DFT results

| Crystal | Space group | Method | Result |
|---|---|---|---|
| C17H11CoN3O4 | Pc, #7 | r²SCAN+rVV10 | in-plane conduction-band effective mass 20 m_0; conduction-band density-of-states effective mass 8.7 m_0; electron effective density of states (Nc) at 300 K 6.4e+20 per cm³; ΔE to next CB (same spin) 0.00 eV; spin splitting between the conduction band edges 0.06 eV; DOS effective mass m*_DOS (holes) 13 m_0 |
| MnCu5Br12 | C2/m, #12 | r²SCAN+U+rVV10 | in-plane conduction-band effective mass 2.2 m_0; conduction-band density-of-states effective mass 5.5 m_0; electron effective density of states (Nc) at 300 K 3.3e+20 per cm³; ΔE to next CB (same spin) 0.10 eV; hole eff. mass 8.0 m_0; in-plane effective mass of holes 14 m_0 |
| RhICl2 | C2/m | r²SCAN+rVV10 | in-plane conduction-band effective mass 2.2 m_0; conduction-band density-of-states effective mass 4.2 m_0; electron effective density of states (Nc) at 300 K 2.1e+20 per cm³; splitting between the lowest and second-lowest conduction bands 0.00 eV; hole eff. mass 1.5 m_0; in-plane effective mass of holes 1.4 m_0 |
| GaInSe3 | Cmc21, #36 | r²SCAN+rVV10 | in-plane conduction-band effective mass 0.16 m_0; conduction-band density-of-states effective mass 0.15 m_0; electron effective density of states (Nc) at 300 K 1.5e+18 per cm³; splitting between the lowest and second-lowest conduction bands 0.64 eV; hole eff. mass 0.80 m_0; in-plane effective mass of holes 1.3 m_0 |
| ZrSe3 | Cmcm | r²SCAN+rVV10 | in-plane conduction-band effective mass 0.27 m_0; conduction-band density-of-states effective mass 1.3 m_0; electron effective density of states (Nc) at 300 K 3.5e+19 per cm³; splitting between the lowest and second-lowest conduction bands 0.23 eV; hole eff. mass 0.74 m_0; in-plane effective mass of holes 0.54 m_0 |
| WTaTeSe3 | Pm, #6 | r²SCAN+rVV10 | in-plane conduction-band effective mass 0.83 m_0; conduction-band density-of-states effective mass 2.8 m_0; electron effective density of states (Nc) at 300 K 1.2e+20 per cm³; ΔE to next CB (same spin) 1.52 eV; hole eff. mass 1.2 m_0; in-plane effective mass of holes 0.83 m_0 |
| platinum(IV) sulfide | Pbca, #61 | r²SCAN+rVV10 | in-plane conduction-band effective mass 0.53 m_0; conduction-band density-of-states effective mass 1.8 m_0; electron effective density of states (Nc) at 300 K 5.9e+19 per cm³; splitting between the lowest and second-lowest conduction bands 0.00 eV; hole eff. mass 0.74 m_0; in-plane effective mass of holes 1.5 m_0 |
| ordered ZrSe1.5S0.5 | Pmn21, #31 | r²SCAN+rVV10 | in-plane conduction-band effective mass 0.54 m_0; conduction-band density-of-states effective mass 2.5 m_0; electron effective density of states (Nc) at 300 K 1e+20 per cm³; splitting between the lowest and second-lowest conduction bands 0.00 eV; hole eff. mass 0.49 m_0; in-plane effective mass of holes 0.44 m_0 |
| CsH2F | Pmmn, #59 | r²SCAN+rVV10 | in-plane conduction-band effective mass 0.72 m_0; conduction-band density-of-states effective mass 1.4 m_0; electron effective density of states (Nc) at 300 K 4e+19 per cm³; splitting between the lowest and second-lowest conduction bands 0.00 eV; hole eff. mass 2.0 m_0; in-plane effective mass of holes 1.3 m_0 |
| GeTaF7 | P21/m, #11 | r²SCAN+rVV10 | in-plane conduction-band effective mass 5.7 m_0; conduction-band density-of-states effective mass 7.8 m_0; electron effective density of states (Nc) at 300 K 5.5e+20 per cm³; splitting between the lowest and second-lowest conduction bands 0.00 eV; hole eff. mass 6.1 m_0; in-plane effective mass of holes 5.7 m_0 |
| VPS4 | C2/m, #12 | r²SCAN+rVV10 | in-plane conduction-band effective mass 5.2 m_0; conduction-band density-of-states effective mass 6.9 m_0; electron effective density of states (Nc) at 300 K 4.6e+20 per cm³; ΔE to next CB (same spin) 0.00 eV; hole eff. mass 3.1 m_0; in-plane effective mass of holes 2.1 m_0 |
| CdGe2Br6 | C2/m, #12 | r²SCAN+rVV10 | in-plane conduction-band effective mass 0.35 m_0; conduction-band density-of-states effective mass 0.63 m_0; electron effective density of states (Nc) at 300 K 1.3e+19 per cm³; splitting between the lowest and second-lowest conduction bands 0.21 eV; hole eff. mass 1.5 m_0; in-plane effective mass of holes 1.6 m_0 |